Computed values

[r2SCAN meta-GGA] YZrP₂(101̄0) surface (space group R3̄m), t_film = 6.6 Å: WF = 3.79 eV
[rVV10] SnSbTe3 (space group P21/m), Si substituting for Sb, 1 in 8: ΔE_sub = 0.74 eV